Simulation summary

Within r²SCAN, Ti3CoNi2GeSi2 in Pm (remark: doubtful: it includes the strain energy of another functional's geometry) is found to have a Ti3Co3GeSi2–Ti3Ni3GeSi2 mixing energy (P-6 endmembers as reference) of 4.383 meV per atom.